LaCrN2 in P3121 by MACE-MPA-0 (machine-learned potential) → bulk modulus 141 GPa
Ti2GaAl3 in R-3m, no. 166 by PBEsol → bulk modulus 119 GPa
Pd5Si3 in Cmmm, no. 65 by PET-OMat-S (machine-learned potential) → bulk modulus 142 GPa
HfZr7C4P in R3m by MACE-MPA-0 (machine-learned potential) → bulk modulus 113 GPa